First-principles data

Calculations on the etch step (*CH2)2(*O)SiF + HCl(g) → (*CH2)2SiClF + *OH (HCl breaking the Si-O back bond; CH2 in place of two of the site's O neighbours) on α-cristobalite SiO2(101) at a single-silanol coverage of 4.9 groups/nm² (periodic slab with a lateral area of 1.63 nm²) with r2SCAN+rVV10 (remark: charges from the smooth valence density) yield a net charge of the gas-derived atoms from Bader analysis of the adsorbed product state of -0.08 e.